Calculated properties

Within transition-state theory on optB88-vdW//r²SCAN+rVV10, the reaction RuCpEt(CO)2 → Ru(C5H5)Et(CO)* + CO (RuCpEt(CO)2 = dicarbonyl(cyclopentadienyl)(ethyl)ruthenium) at a full inhibitor layer of bis(dimethylamino)dimethylsilane (bound by SiMe2(NMe2)2 + H* → SiC4H12N* + C2H7N; 2.1 per nm²) on OH-terminated amorphous SiO₂ (4.1 OH nm⁻²) (1.45 nm² slab cell, gas phase at 10 Pa) (remark: not checked against measurements; from a constrained structure, not a true saddle; one patch of a glass that a learned potential made; the slab has a lower form; with estimated vibrations) is found to have a common logarithm of the net per-site reaction rate in s⁻¹ at 150 °C, competition from other reactions ignored of -22.4, a common logarithm of the net per-site reaction rate in s⁻¹ at 250 °C, competition from other reactions ignored of -18.3 and a common logarithm of the net per-site reaction rate in s⁻¹ at 350 °C, competition from other reactions ignored of -15.5.

Within optB88-vdW//r²SCAN+rVV10, the reaction Ru(acac)2(CO)2 → C12H13O6Ru* + H* (by C-H scission; Ru(acac)2(CO)2 = bis(acetylacetonato)dicarbonylruthenium) on bare Cu(111) (1.48 nm² cell) (remark: r2SCAN+rVV10 missed its lab check on barriers) is found to have a transition-state energy relative to the separated reactants of 0.34 eV.

Within transition-state theory on rev-vdW-DF2//r²SCAN+rVV10, the reaction Ru(tmm)(CO)3 → Ru(tmm)(CO)2* + CO* (Ru(tmm)(CO)3 = tricarbonyl(trimethylenemethane)ruthenium) at a full inhibitor layer of methanesulfonic acid (bound by MeSO3H → CH3SO3* + ½ H2; 5.6 per nm²) on bare TiN(100) surface (1.78 nm² slab cell, gas phase at 10 Pa) (remark: not checked against measurements; a surface atom is drawn up, over an unknown barrier; from a constrained structure, not a true saddle; its electronic state is in doubt; with estimated vibrations) is found to have a log10[k(250 °C)/s⁻¹] for the adsorbed precursor state reacting of -47.7.

Within r²SCAN+rVV10, Mo(CO)6 adsorbed on a full inhibitor layer of (dimethylamino)dimethyl(octyl)silane (bound by SiMe2(nOct)(NMe2) → SiC11H26N* + CH3*; 1.3 per nm²), less one molecule per cell, on bare W(110) (1.48 nm² cell) is found to have a closest O···W contact, O of the molecule to W of the surface of 2.32 Å, a vertical position of the precursor's Mo atom relative to the topmost non-hydrogen atom of the unperturbed layer, positive above of 1.4 Å and a net Bader charge of the adsorbed molecule of -0.18 e.

Within rev-vdW-DF2//r²SCAN+rVV10, the reaction MoCl5 → MoCl4* + Cl* at a full inhibitor layer of (dimethylamino)trimethylsilane (bound by SiMe3(NMe2) → SiC3H9* + C2H6N*; 1.1 per nm²), less one molecule per cell, on (2×2) oxygen-covered Ru(0001) surface (¼ ML in threefold hcp sites) (1.76 nm² surface unit cell) (remark: not checked against measurements; other bonds change too) is found to have an energy change of reaction from isolated reactants to adsorbed products of -4.18 eV.

Within transition-state theory on rev-vdW-DF2//r²SCAN+rVV10, the reaction O-H* + SiCl4 → O-SiCl3* + HCl on OH-terminated amorphous Al₂O₃ (7.2 OH nm⁻²) (1.11 nm² slab cell, gas phase at 10 Pa) (remark: this method missed its lab check on sticking probabilities; a lower path may exist; an adduct forms first, over the path's highest saddle; one patch of a glass that a learned potential made; other bonds change too; the slab has a lower form) is found to have a log10 of the reactive sticking probability at 250 °C of -2.1.

The reaction Ru(chd)(cymene·H)* + H2 → RuH(chd)* + cymene·H2 (with further changes of bonds) on amorphous WO3 with 4.1 OH per nm² (a model of tungsten's native oxide), carrying the product of O-H* + Ru(cymene)(chd) → O-Ru(chd)(cymene·H)* (1.46 nm² slab cell, gas phase at 10 Pa) was studied in transition-state theory on HSE06-D3(BJ)//r²SCAN+rVV10 (remark: not checked against measurements; a lower path may exist; one patch of a glass that a learned potential made; other bonds change too), where its log10 of the back-reaction rate constant in s⁻¹ at 250 °C equals 1.4.

Within rev-vdW-DF2//r²SCAN+rVV10, the reaction O-H* + HfCl4 → O-HfCl3* + HCl at a full inhibitor layer of aniline (bound by aniline + NH2* → C6H6N* + NH3; 3.8 per nm²), less one molecule per cell, on amino-functionalized HfO₂(001) (monoclinic phase, μ-NH₂ coverage 3.8/nm², μ-OH coverage 3.8/nm²) (1.06 nm² surface unit cell) (remark: not checked against measurements; from a constrained structure, not a true saddle; the products lie above the transition state; the slab has a lower form) is found to have a transition-state energy relative to the separated reactants of -0.55 eV and a ΔE_TS, inhibited minus uninhibited surface, each at its best site of 0.29 eV.

Tricarbonyl(trimethylenemethane)ruthenium adsorbed on a full inhibitor layer of (dimethylamino)trimethylsilane (bound by SiMe3(NMe2) → SiC3H9* + C2H6N*; 1.1 per nm²), less one molecule per cell, on Mo(110) with a (2×1) array of threefold-coordinated O adatoms at a coverage of 0.5 ML (1.82 nm² surface unit cell) was studied in r²SCAN+rVV10 (remark: not checked against measurements), where its non-dissociative adsorption energy (negative if bound) equals -0.80 eV.

Within transition-state theory on rev-vdW-DF2//r²SCAN+rVV10, the reaction Ru(C6H6)(chd) → Ru(C6H6)* + chd (Ru(C6H6)(chd) = (benzene)(1,3-cyclohexadiene)ruthenium) on hydroxylated monoclinic ZrO₂(1̄11) facet bearing 4.5 bridging OH groups per square nanometer (1.33 nm² slab cell, gas phase at 10 Pa) (remark: this method missed its lab check on sticking probabilities; a lower path may exist) is found to have an Arrhenius activation energy of the surface reaction starting from the adsorbed state at 250 °C of 2.15 eV, a log10[k(250 °C)/s⁻¹] for the adsorbed precursor state reacting of -7.9, a log10 of the back-reaction rate constant in s⁻¹ at 250 °C of 5.3 and a log10 of the reactive sticking probability at 250 °C of -19.6.

Within rev-vdW-DF2//r²SCAN+rVV10, the reaction MoH2(C5H5)* + H2 → MoH3* + CpH on amorphous Si3N4 with 4.3 NH2 and 4.3 NH per nm², carrying the product of N-H* + MoCp2H2 → N-MoH2(C5H5)* + CpH (1.16 nm² surface unit cell) (remark: not checked against measurements; a lower path may exist; includes a rearrangement of the surface; its edge-sharing tetrahedra may be unusually reactive; one patch of a glass that a learned potential made; the slab has a lower form) is found to have an E_a from the adsorbed state of 0.56 eV.

Within HSE06-D3(BJ)//r²SCAN+rVV10, the reaction Si-H* + NiCp2 → Si-Ni(C5H5)* + CpH (NiCp2 = bis(cyclopentadienyl)nickel) on Si(100)-(2×1) with H-Si-Si-H surface dimers (one H per dimer atom) (1.18 nm² surface unit cell) (remark: r2SCAN+rVV10 missed its lab check on barriers; a spin crossing wasn't calculated; its electronic state is in doubt) is found to have an E_a from the adsorbed state of 1.20 eV and a transition-state energy relative to the separated reactants of 0.60 eV.

Within optB88-vdW//r²SCAN+rVV10, the reaction Ru(dmpd)* + H2 → RuH* + Hdmpd on amorphous TiO2 with 4.1 OH per nm², carrying the product of O-H* + Ru(dmpd)2 → O-Ru(dmpd)* + Hdmpd (1.46 nm² cell) (remark: not checked against measurements; one patch of a glass that a learned potential made; the precursor's own reaction is doubtful) is found to have an E_a from the adsorbed state of 0.33 eV, a transition-state energy relative to the separated reactants of -0.05 eV, an energy change of reaction from isolated reactants to adsorbed products of -0.31 eV, a reaction energy from the separated reactants to the separated products of 3.01 eV and an energy required to desorb the gaseous product of 3.32 eV.